Compound & System & Theory & Remark & Result \\
\hline
solid Mo(C5H5)(allyl)(CO)2 & hypothetical molecular crystal built by substitution in the Cr analogue's structure, P21/c, 8 f.u. in the primitive cell, crystallographic disorder replaced by an ordered arrangement & r2SCAN-D4//rev-vdW-DF2 & the same calculation in rev-vdW-DF2 missed its lab check on differences between like compounds & sublimation energy excluding zero-point and thermal contributions 87.0 kJ mol⁻¹; ΔH$_{subl}$ at 298 K (est., static energy less 2RT) 82.1 kJ mol⁻¹; D4 vdW part of the vibrationless sublimation energy 50.0 kJ mol⁻¹ \\
the sublimation 1/2 Al2(dmap)2(Me)4(s) → AlC7H18NO(g) & molecular crystal, space group P21/c, 4 formula units per primitive cell, hypothetical packing copied from the In analogue, an ordered model of a disordered crystal & r2SCAN+rVV10//rev-vdW-DF2 & the same calculation in rev-vdW-DF2 missed its lab check on differences between like compounds & sublimation energy excluding zero-point and thermal contributions 129.7 kJ mol⁻¹; ΔH$_{subl}$ at 298 K (est., static energy less 2RT) 124.8 kJ mol⁻¹ \\
solid Mg(C8H20N2)(hfac)2 (C8H20N2 has SMILES CCN(CC)CCN(C)C) & disordered molecular crystal modeled as ordered, space group P21/c, 4 formula units in the primitive cell & PBE0-D4//rev-vdW-DF2 & the same calculation in rev-vdW-DF2 missed its lab check on differences between like compounds & sublimation energy excluding zero-point and thermal contributions 98.2 kJ mol⁻¹; ΔH$_{subl}$ at 298 K (est., static energy less 2RT) 93.2 kJ mol⁻¹; D4 vdW part of the vibrationless sublimation energy 107.9 kJ mol⁻¹ \\
solid C12H26Br2GeN2 (SMILES CC1C(C)[N](C(C)(C)C)[Ge]([Br])([Br])[N]1C(C)(C)C) & hypothetical molecular crystal built by substitution in the Si analogue's structure, P21/c, 4 f.u. in the primitive cell, crystallographic disorder replaced by an ordered arrangement & PBE0-D4//rev-vdW-DF2 & the same calculation in rev-vdW-DF2 missed its lab check on differences between like compounds & sublimation energy excluding zero-point and thermal contributions 86.3 kJ mol⁻¹; ΔH$_{subl}$ at 298 K (est., static energy less 2RT) 81.3 kJ mol⁻¹; D4 vdW part of the vibrationless sublimation energy 97.1 kJ mol⁻¹ \\